Calculated properties

Ho [Fm-3m] by r²SCAN => Ho 5d electron count per atom (filled states) 2.1, mean energy of the filled holmium 5d states measured from the Fermi level -0.99 eV
IrCeLiH₆ [F4̄3m] by r²SCAN => computed band gap E_g 0.0 eV